| compound | symmetry | case | functional | remark | result |
|---|---|---|---|---|---|
| BaRuSbO₆ | P312 | neutral Ru interstitial (Ruᵢ), 27-site supercell | DFT (r2SCAN) | - | largest shift of a host atom 0.261 Å |
| SrPo | Fm-3m | Te substituting for Po, 1 in 16 | hybrid DFT (HSE06) | - | theoretical widest gap near the Fermi level 2.255 eV; theoretical gap between filled and empty levels 2.255 eV |
| Fe₂NiP | P1 | - | DFT (r2SCAN) | - | lattice constant a 4.402 Å; lattice constant b 6.725 Å; lattice constant c 6.725 Å |
| FeCo₂Ni₂ (101̄1) surface | R3̄m | 8.5 Å thick layer | DFT (PBEsol) | - | density of states within about 0.2 eV of the Fermi level 1.043 states/eV per atom; spin polarisation near the Fermi level -67.78 %; largest spin moment on one atom 2.757 μB |
| rhombohedral Ni₃Se₂ (101̄0) surface | - | 6.9 Å thick layer | DFT (r2SCAN) | - | work function 5.04 eV |
| HfVTa4Si4 | P4/m | - | MACE-MPA-0 (machine-learned potential) | - | transverse speed of sound in a polycrystal 3.236 km/s; elastic Debye temperature 429.7 K |
| Cu₂ZnAlTe₄ | I4̄2m | - | vdW-DF3-opt1 | - | density of states within about 0.4 eV of the Fermi level 0.445 states/eV per atom |
| SiS₂ | P2₁/c | substitutional Te on the S site (TeS) (site 2 of 2), sublattice concentration 1/24 | DFT (LDA) | - | theoretical widest gap near the Fermi level 2.180 eV; theoretical gap between filled and empty levels 2.180 eV |
| Fe₃Co₂Ni₇ | Pm | substitutional Ag on the Ni site (AgNi) (site 3 of 4), sublattice concentration 1/14 | DFT (PBEsol) | - | lattice constant a 4.985 Å; lattice constant b 3.501 Å; lattice constant c 7.855 Å; mean distance from the doped site to its 12 nearest neighbours 2.551 Å; change in volume per atom 2.596 % |
| Ba2CaF6 | Immm | (010) surface, 8.9 Å film | r²SCAN+SOC | doubtful: it includes the strain energy of another functional's geometry | surface energy 1.39 J/m2 |
| Mg₄Te₃S | Cm | - | DFT (r2SCAN) | - | volume 30.6 Å³/atom |
| Sr2AlGeP | P21/m | Bi substituting for Ge, 1 in 8 | r²SCAN+rVV10 | - | theoretical widest gap near the Fermi level 0.434 eV; theoretical gap between filled and empty levels 0.000 eV |
| Ru₂Ni₂Cu | I4/mmm | - | DFT (r2SCAN) | - | theoretical band gap 0.00 eV |
| In₄GaP₂Sb₃ | P1 | - | DFT (LDA) | - | theoretical gap between filled and empty levels 0.000 eV |
| L12 TiPt₃ | - | substitutional Cr on the Ti site (CrTi), sublattice concentration 1/8 | DFT (LDA) | doubtful | substitution energy 2.66 eV |
| Zn2In3 | P4/mbm | (100) surface, 14.4 Å film | vdW-DF3-opt2 | - | work function 4.23 eV |
| TiW3 | R-3m | (0001) surface, 5.5 Å film | DFT (r2SCAN) | - | surface energy 3.50 J/m2 |
| IrSn₂ | Fm3̄m | substitutional Nb on the Sn site (NbSn), sublattice concentration 1/16 | BLYP | - | density of states within about 0.4 eV of the Fermi level 0.421 states/eV per atom |
| ScNiCu (1 0 0) surface | Cmcm | 3.9 Å thick layer | DFT (r2SCAN) | - | work function 3.95 eV |
| CaFeNiAs₂ | I4̄m2 | - | PET-OMat-S (machine-learned potential) | not the ground state | volume 16.9 Å³/atom |
| LuSF (112̄0) surface | R3̄m | 3.9 Å thick layer | PET-OMat-S (machine-learned potential) | - | surface energy 0.43 J/m2 |
| CaPbO₃ (1 0 0) surface | Pnma | 8.9 Å thick layer | DFT (r2SCAN) | - | electron affinity 5.39 eV |
| CdSnS₂ | P4/mmm | - | HISS | - | density of states within about 0.4 eV of the Fermi level 0.095 states/eV per atom |
| YMnFeGe₂ (1 0 0) surface | I4̄m2 | 3.9 Å thick layer | DFT (r2SCAN) | - | work function 4.14 eV |